Simulation summary

Compound	Space group	Method	Result
tetragonal Cu₂S	-	DFT (r2SCAN)	shear modulus 32 GPa; Young's modulus 88 GPa
monoclinic HMnO₃Sb	Cc, no. 9	BEEF-vdW	formation energy -1.26 eV/atom
orthorhombic ClSSb	Pmc2₁, no. 26	r2SCAN+D4	density 4.07 g/cm³; energy above competing phases 34 meV/atom
monoclinic F₈MnSb	C2, no. 5	r2SCAN+U+rVV10	largest atomic moment 3.15 μB; magnetisation 0.00 T; lead of parallel spins over the best other order -1 meV per magnetic atom